{"compound": "CaNiZnAl2", "space_group": "I4mm", "system": "on the lattice of SrNiZnAl2", "method": "rVV10+U", "density of states within about 0.2 eV of the Fermi level [states/eV per atom]": 0.604}